| Formula | Space group | Case | Theory | Remark | Result |
|---|---|---|---|---|---|
| orthorhombic Co4PtNi intermetallic | Pmm2 | (110) facet, film thickness 4.1 Å | HSE | doubtful: it includes the strain energy of another functional's geometry | surface energy 1.62 J/m² |
| monoclinic CdAt3 | C2 | tellurium atom occupying an astatine lattice site (site 1 of 4), 1/24 substitution | r²SCAN | - | substitution energy 1.56 eV |
| rhombohedral Mg2YBiO6 (magnesium yttrium bismuth oxide) | R3 | neutral missing yttrium atom, 40-site supercell, all Δμ = 0 relative to the elemental phases | r²SCAN | - | defect formation energy 14.09 eV |
| cubic MnCr2Se4 (manganese chromium selenide) | Fd-3m | neutral chromium-on-manganese antisite, simulation box of 28 atoms | LDA+U | - | net spin moment of the cell 43 μB; largest spin moment on one atom 4.492 μB |